Calculated properties

Q: What does DFT-HSE06 give for an Ir interstitial defect (Irᵢ) in monoclinic HfO₂ (P2₁/c) (charge +2, spin 1/2, about Ci symmetry, nucleus: Ir with 4 O at 2.01 to 2.03 Å and 2 Hf at 2.58 Å, part of the defect and with the most spin) (remark: transition-metal guests' couplings missed their lab check; much of the isotropic part may be the PAW potential's error; the PAW potential made test molecules' isotropic parts too large; the orbital term is left out, and may be large; the isotropic part lacks core polarization; in a test radical the isotropic part was over 25% off the all-electron value)?
A: The principal ¹⁹³Ir hyperfine value (smallest in size) is 283 MHz, the principal ¹⁹³Ir hyperfine value (middle in size) is 300 MHz and the principal ¹⁹³Ir hyperfine value (largest in size) is 332 MHz.